We ran r2SCAN+rVV10, with independent particles on BaAg3Al2 (Cmcm, orthorhombic) and found that its k_film(193 nm) is 1.50, its index of refraction of the film at 193 nm is 0.85 and its layer thickness d (OD = 3, λ = 193 nm) is 76 nm.